With r2SCAN+rVV10 shifted to the HSE06 gap, we obtain for triclinic C6H6N2O5 (space group P-1, no. 2) a direct absorption onset at α = 1 μm⁻¹ of 3.90 eV, a calculated offset of the absorption onset above the band gap of 0.05 eV, a direct absorption onset at α = 10 μm⁻¹ of 5.23 eV, a direct absorption coefficient at 589 nm of 0.00 per μm and an ideal solar cell efficiency η (thickness L = 0.5 μm, direct absorption) of 0.1 %.
With r2SCAN shifted to the HSE06 gap, we obtain for orthorhombic CsBa2BiO5 (space group Immm, no. 71) a direct absorption onset at α = 1 μm⁻¹ of 3.21 eV, a calculated offset of the absorption onset above the band gap of 0.40 eV, a direct absorption onset at α = 10 μm⁻¹ of 3.61 eV, a direct absorption coefficient at 589 nm of 0.00 per μm and an ideal solar cell efficiency η (thickness L = 0.5 μm, direct absorption) of 2.6 %.
Calculations on orthorhombic Ca(VO)2(PO4)2 (space group Fdd2, no. 43) with r2SCAN+U shifted to the HSE06 gap yield a direct absorption onset at α = 1 μm⁻¹ of 3.45 eV, a calculated offset of the absorption onset above the band gap of 0.18 eV, a direct absorption onset at α = 10 μm⁻¹ of 4.83 eV, a direct absorption coefficient at 589 nm of 0.00 per μm and an ideal solar cell efficiency η (thickness L = 0.5 μm, direct absorption) of 1.3 %.
Calculations on tetragonal RbSrF3 (space group P4/mbm, no. 127) with r2SCAN shifted to the HSE06 gap yield a direct absorption onset at α = 1 μm⁻¹ of 8.17 eV, a calculated offset of the absorption onset above the band gap of 0.05 eV, a direct absorption onset at α = 10 μm⁻¹ of 9.11 eV, a direct absorption coefficient at 589 nm of 0.00 per μm and an ideal solar cell efficiency η (thickness L = 0.5 μm, direct absorption) of 0.0 %.
Calculations on monoclinic NaFe3(SO4)2(OH)6 (space group C2, no. 5) with r2SCAN+U shifted to the HSE06 gap yield a direct absorption onset at α = 1 μm⁻¹ of 3.69 eV, a calculated offset of the absorption onset above the band gap of 0.05 eV, a direct absorption onset at α = 10 μm⁻¹ of 4.35 eV, a direct absorption coefficient at 589 nm of 0.00 per μm and an ideal solar cell efficiency η (thickness L = 0.5 μm, direct absorption) of 0.6 %.
With r2SCAN shifted to the HSE06 gap, we obtain for Cs2PuB2O7 (space group C2/c) a direct absorption onset at α = 1 μm⁻¹ of 3.08 eV, a calculated offset of the absorption onset above the band gap of 0.10 eV, a direct absorption onset at α = 10 μm⁻¹ of 3.60 eV, a direct absorption coefficient at 589 nm of 0.00 per μm and an ideal solar cell efficiency η (thickness L = 0.5 μm, direct absorption) of 2.7 %.
Calculations on Na2In2SeS3 (space group C2) with r2SCAN+rVV10 shifted to the HSE06 gap yield a direct absorption onset at α = 1 μm⁻¹ of 2.92 eV, a calculated offset of the absorption onset above the band gap of 0.09 eV, a direct absorption onset at α = 10 μm⁻¹ of 3.83 eV, a direct absorption coefficient at 589 nm of 0.00 per μm and an ideal solar cell efficiency η (thickness L = 0.5 μm, direct absorption) of 5.3 %.
With r2SCAN shifted to the HSE06 gap, we obtain for orthorhombic Cs2RbHgF5 (space group Immm, no. 71) a direct absorption onset at α = 1 μm⁻¹ of 5.80 eV, a calculated offset of the absorption onset above the band gap of 1.55 eV, a direct absorption onset at α = 10 μm⁻¹ of 5.95 eV, a direct absorption coefficient at 589 nm of 0.00 per μm and an ideal solar cell efficiency η (thickness L = 0.5 μm, direct absorption) of 0.0 %.
Calculations on Ag2HfF6 (space group P21/c) with r2SCAN shifted to the HSE06 gap yield a direct absorption onset at α = 1 μm⁻¹ of 5.22 eV, a calculated offset of the absorption onset above the band gap of 0.81 eV, a direct absorption onset at α = 10 μm⁻¹ of 7.44 eV, a direct absorption coefficient at 589 nm of 0.00 per μm and an ideal solar cell efficiency η (thickness L = 0.5 μm, direct absorption) of 0.0 %.
With r2SCAN+U shifted to the HSE06 gap, we obtain for rhombohedral Fr2RbV3F12 (space group R-3, no. 148) a direct absorption onset at α = 1 μm⁻¹ of 3.35 eV, a calculated offset of the absorption onset above the band gap of 0.00 eV, a direct absorption onset at α = 10 μm⁻¹ of 3.37 eV, a direct absorption coefficient at 589 nm of 0.00 per μm and an ideal solar cell efficiency η (thickness L = 0.5 μm, direct absorption) of 0.9 %.
Calculations on orthorhombic Na3Al2(PO4)2F3 (space group Cmc21, no. 36) with r2SCAN shifted to the HSE06 gap yield a direct absorption onset at α = 1 μm⁻¹ of 8.52 eV, a calculated offset of the absorption onset above the band gap of 1.78 eV, a direct absorption onset at α = 10 μm⁻¹ of 9.08 eV, a direct absorption coefficient at 589 nm of 0.00 per μm and an ideal solar cell efficiency η (thickness L = 0.5 μm, direct absorption) of 0.0 %.
With r2SCAN shifted to the HSE06 gap, we obtain for monoclinic RbTbP4O12 (space group P21/c, no. 14) (remark: 4f levels left out) a direct absorption onset at α = 1 μm⁻¹ of 8.27 eV, a calculated offset of the absorption onset above the band gap of 0.72 eV, a direct absorption onset at α = 10 μm⁻¹ of 8.56 eV, a direct absorption coefficient at 589 nm of 0.00 per μm and an ideal solar cell efficiency η (thickness L = 0.5 μm, direct absorption) of 0.0 %.